{"compound": "Sb4Se4ICl3", "space_group": "Cm", "method": "r2SCAN+D3(BJ)", "ρ_calc [g/cm3]": 4.817, "average nearest-neighbor distance [Å]": 2.749, "unit-cell parameter a [Å]": 25.41, "b-axis lattice constant [Å]": 4.008, "unit-cell edge length c [Å]": 7.039, "lattice angle β of the conventional cell [°]": 94.68}